First-principles data

cubic LiSrHfNbO₆ in F-43m, No. 216 by DFT (PBEsol) → heat of formation -2.98 eV atom⁻¹
tetragonal Co₅Cu₂Ag₇ in P4/mmm, No. 123 by r2SCAN meta-GGA (remark: doubtful: it includes the strain energy of another functional's geometry) → heat of formation 0.36 eV atom⁻¹
SrRuCuZn in R3m by vdW-DF-cx (remark: doubtful: it includes the strain energy of another functional's geometry) → heat of formation 0.11 eV atom⁻¹
rhombohedral Sn₃CuNi₂ in R-3c, No. 167 by DFT (PBEsol) → heat of formation -0.23 eV atom⁻¹
orthorhombic Ta₂Ir₅Co in Amm2, No. 38 by MS1 (remark: doubtful: it includes the strain energy of another functional's geometry) → heat of formation -0.62 eV atom⁻¹
orthorhombic Sn₂PbSi₅ in Cmm2, No. 35 by SevenNet-0 (machine-learned potential) (remark: doubtful: it relaxed to a cell whose proportions differ from the given one's by over 8%) → heat of formation 0.22 eV atom⁻¹
SrGe2Br6 in C2/m by rev-vdW-DF2 → heat of formation -1.32 eV atom⁻¹
tetragonal CaRhC in P4₂/mmc, No. 131 by DFT (PBEsol) → heat of formation 0.00 eV atom⁻¹
Cr3CP in Cmcm by DFT (PBEsol) → heat of formation -0.33 eV atom⁻¹
Mg3Zn5S6Te2 in P3m1 by r2SCAN meta-GGA → heat of formation -1.08 eV atom⁻¹
cubic Pb₃MgO in Pm-3m, No. 221 by MACE-MPA-0 (machine-learned potential) → heat of formation -0.29 eV atom⁻¹
tetragonal Sr₄Hf₃O₁₀ in I4/mmm, No. 139 by r2SCAN meta-GGA → heat of formation -3.64 eV atom⁻¹